Computed values

zinc-blende ScP by PBE -> computed band gap 1.62 eV [expt.: ScP (Fm-3m): band gap = 1.1 eV]